DFT results

We ran HSE06 hybrid DFT on GdLaO3 (space group P3m1) and found that its largest spin moment on one atom is 6.845 μB.

When Ti₂CoCu (space group #123) is calculated with r2SCAN meta-GGA (remark: doubtful), the largest spin moment on one atom is 1.349 μB.